First-principles data

C3H8N2S2 (P21/c) by r2SCAN+rVV10 shifted to the HSE06 gap → refractive index at long wavelengths 1.86, electronic permittivity 3.45, refractive index at 589 nm 1.91, birefringence at long wavelengths 0.265, birefringence at 589 nm 0.309, Abbe number 22